At the PBEsol on r2SCAN geometries level, Sb on W's site in amorphous W2N (mean over sites) (remark: not checked against measurements; a learned potential made the glass; only 2 sites gave a value; sites were chosen for an easy hop of the host's atom) shows a solute–vacancy binding energy for an adjacent W vacancy (positive = attraction) of 0.52 eV.